[SevenNet-0 (machine-learned potential)] InGa3AlSb5 (space group Imm2) (remark: without LO-TO splitting): highest zone-center phonon frequency = 295 cm-1
[DFT-HSE06] BiSbSe₃, 2D form, in-plane strain: -1%, biaxial: calculated smallest direct gap = 1.503 eV
[PBEsol+D4] Au₂AsCl (space group R3m, No. 160): volume = 21.9 Å³/atom
[PBE+D3(BJ)] VHfTaSe₆ (space group P3m1, No. 156), (0001) in-plane biaxial strain of +3%: calculated band gap = 0.00 eV
[DFT-PBE] CoPtNi₂Al₄ (space group I4/mmm, No. 139), (001) in-plane biaxial strain of -0.5%: net magnetic moment = 0.12 μB/atom
[PET-OMat-S (machine-learned potential)] MnFeCoNi₉ (space group Amm2, No. 38): bulk modulus = 177 GPa
[DFT-r2SCAN] TaMo₃N₄ (space group P3̄m1, No. 164) (remark: doubtful: it includes the strain energy of another functional's geometry): formation energy = -0.62 eV/atom
[PBE+U] Cs₄Cr₂O₅ (space group C2/c, No. 15): formation energy = -1.76 eV/atom
[DFT-PBEsol] Cs₂IBr (space group Fm3̄m, No. 225), biaxially strained by +1.6% in the (001) plane, cell otherwise fixed: lowest optical phonon at the zone centre (negative if imaginary) = 48.26 cm⁻¹, mean electronic relative permittivity = 3.245
[DFT (LDA)] InGa₃S₄ (space group P3m1, No. 156): calculated smallest direct gap = 1.044 eV
[DFT-PBEsol] In₂AlP₂As (space group Imm2, No. 44): mean electron effective mass = 0.08 m_e
[DFT-PBE] V₆AlSb (space group Pm3̄, No. 200): volume = 14.5 Å³/atom
[DFT-PBEsol] K₅CuSe₃ (space group P6̄2m, No. 189), (0001) in-plane biaxial strain of +1.5%: strain normal to the (0001) plane = -0.079 %
[DFT-r2SCAN] Lu₄InNbO₁₀ (space group Cc, No. 9): calculated smallest direct gap = 3.378 eV
[DFT (LDA)] Hf₃ZrO₈ (space group I4̄2m, No. 121) (remark: doubtful): hole mass (harmonic mean over directions) = 1.271 m_e
[DFT-PBE] MnFeNi6 (space group P4/mmm), +1.6% uniaxial strain along [001]: mean transverse strain = -0.548 %